Computed values

HSE06 predicts that the (100) surface of VO (vanadium monoxide) (P4/nmm, tetragonal) (t_film = 4.2 Å) has a DOS within ~0.2 eV of E_F of 0.278 states/eV per atom.

r2SCAN gives the (100) surface of Cd2Zn3S2Se3 (Imm2) (4.0 Å film) an electron affinity (EA) of 3.4 eV.

HSE06 predicts that a neutral Ag vacancy in AgHg2I5 (P1, triclinic) (vs. pure elements, 32 atoms/cell) (remark: doubtful: it includes the strain energy of another functional's geometry) has a ΔE_f of 1.7 eV.

mTASK predicts that the (11-20) surface of SrLaPd2As2 (P-3m1, trigonal) (t_film = 8.6 Å) has a workfunction of 3.3 eV.

r2SCAN+rVV10 predicts that a neutral Ga-on-Cu antisite in Sc2CuGa2 (P4/mbm) (30-atom cell, from the pure elements) has a ΔE_f of -0.8 eV.

r2SCAN predicts that Cl-site S in Cs2AgAuCl2Br4 (I4/mmm, tetragonal) (substituted fraction x = 1/8) has a unit cell dimension a of 7.665 Å, a unit-cell edge length c of 11.27 Å, a mean shortest interatomic distance from the doping site of 2.303 Å and a volume change per atom of -0.110 %.

SevenNet-0 (machine-learned potential) predicts that neutral Cu on the Mo site (8-fold site) in Nb5Mo4Cu (P4/mmm, tetragonal) (vs. pure elements, 40 atoms/cell) has a ΔE_f of 1.2 eV.

r2SCAN predicts that neutral Tl on the Te site (site 2 of 2) in Tl2Cu2GeTe4 (Fmm2, orthorhombic) (supercell size: 36 atoms) has a mean radial displacement of the defect's first coordination shell (positive outward) of 0.155 Å and a largest atomic shift in the host crystal of 0.312 Å.